First-principles data

Ba5Sc6O14 [Cmc2_1, orthorhombic] was studied in DFT (r2SCAN) (remark: signs depend on the cell's orientation), where its piezoelectric stress coefficient e15 equals -0.26 C/m², its piezoelectric stress coefficient e24 equals -0.08 C/m², its piezoelectric stress coefficient e31 equals -0.14 C/m², its piezoelectric stress coefficient e32 equals -0.17 C/m² and its piezoelectric stress coefficient e33 equals -0.14 C/m². SrGeIrO6 [P-31c] (at 300 K) was studied in DFT (r2SCAN), where its lattice component of thermal conductivity (κ_l) equals 6.9 W m-1 K-1, its isotopically pure κ_ph equals 6.9 W m-1 K-1, its lattice thermal conductivity at a grain size of 100 nm equals 4.6 W m-1 K-1, its lattice thermal diffusivity equals 3.0 mm²/s, its C_V equals 2.30 MJ/(m³ K) and its heat-capacity-weighted mean anharmonic linewidth relative to frequency (%) equals 1.3.